Calculations on the reaction NH3(g) → NH2* + H* (dissociative adsorption; NH2 goes to the Ga adatom and H to the N rest atom) at an adatom and the nearest rest atom (bare Ga and bare N) on GaN (000-1) surface, 2×2, Ga adatoms, otherwise adsorbate-free (1.05 nm² cell) with RPBE//r²SCAN+rVV10 (remark: r2SCAN+rVV10 missed its lab check on barriers) yield a ΔE‡ (from the adsorbed state) of 0.21 eV, an energy of the transition state above the separated reactants of -0.67 eV and a reverse activation barrier Ea(rev) of 1.68 eV.
Calculations on the reaction SiH2Cl2(g) → SiH2Cl* + Cl* (dissociative adsorption; SiH2Cl goes to the Ge atom and Cl to the Si atom) at the two atoms of one dimer (bare Si and bare Ge) on H-terminated Si0.5Ge0.5(001)-(2×1) apart from the reaction site, pseudomorphically strained to Si (−2.0%) (2.36 nm² cell) with RPBE//r²SCAN+rVV10 (remark: r2SCAN+rVV10 missed its lab check on barriers; a barrierless path may exist; one random arrangement of the alloy) yield a ΔE‡ (from the adsorbed state) of 0.27 eV, an energy of the transition state above the separated reactants of 0.39 eV, a reverse activation barrier Ea(rev) of 1.60 eV and an overall kinetic barrier (largest cumulative energy climb between any state and a later one) of 0.39 eV.
With rev-vdW-DF2//r²SCAN+rVV10, we obtain for the etch step (*C)3Si(OH) + HF(g) + H2O(g) → (*C)3SiF + H2O(g) + H2O(g) (HF replacing OH, with H2O as the proton's relay) on OH-terminated 4H-SiC(0001) (one OH per surface Si atom) (0.98 nm² cell) (remark: r2SCAN+rVV10 missed its lab check on barriers; on the hexagonally stacked one of this polytype's two terraces) a barrier height ΔE‡ above the adsorbed pre-reaction complex of 1.53 eV, a ΔETS vs. isolated reactants of 0.57 eV and a reverse activation barrier with respect to the adsorbed final state of 1.71 eV.
With HSE06-D3(BJ)//r²SCAN+rVV10 with a ωB97M-V cluster correction, we obtain for the reaction BH3(g) → BH2* + H* (dissociative adsorption) at two bonded surface atoms (bare Si and bare Si) on otherwise H-covered Si(110) (1.25 nm² cell) (remark: r2SCAN+rVV10 missed its lab check on barriers; a higher saddle may lie on the way; the saddle covers only a later part of the step) an activation energy from the start of the reaction path of -0.01 eV, an energy of the transition state above the separated reactants of -1.75 eV and a reverse activation barrier Ea(rev) of 0.37 eV.